{"compound": "hydroxylated monoclinic HfO2(001), with 7.6 bridging OH per nm², then modified (OH replaced by F: 0.9 per nm²)", "system": "recoil ejection of Hf from the surface, kick along the outward normal to the Hf atom, which has 5 Hf-O and 1 Hf-F bonds to the surface and lies 1.75 Å below the highest atom, 1.06 nm² cell at 0 K, one trajectory after a recoil of 17.22 eV, the departing fragment being the kicked atoms with any ligands that hung on them, less any that have broken away", "method": "r2SCAN molecular dynamics", "remark": "may be off, as the trajectory didn't conserve energy well", "vertical rise of the escaping fragment at 13.3 fs [Å]": 0.56, "vertical rise of the escaping fragment at 25.3 fs [Å]": 1.01, "vertical rise of the escaping fragment at 40.3 fs [Å]": 1.50, "vertical rise of the escaping fragment at 58.3 fs [Å]": 2.03, "vertical rise of the escaping fragment at 77.8 fs [Å]": 2.52, "vertical rise of the escaping fragment at 103.3 fs [Å]": 3.01}